Simulation summary

optB86b-vdW on r²SCAN geometries predicts that interstitial Ir (Ir_{i}) diffusion in Zr (space group #194) (remark: not checked against measurements; a lower path may be missing) has a solution energy at the highest saddle (against bulk Ir) of 0.55 eV.

RPBE on r²SCAN geometries predicts that interstitial Ni (Ni_{i}) diffusion in Hf (space group #194) (remark: not checked against measurements; a lower path may be missing) has a solution energy at the highest saddle (against bulk Ni) of 1.53 eV.